Calculated properties

Formula; System; Functional; Remark; Surface energy [J/m2]
vanadium dioxide(R); (100) face, 4.6 Å film; GGA-PBEsol; doubtful; 0.93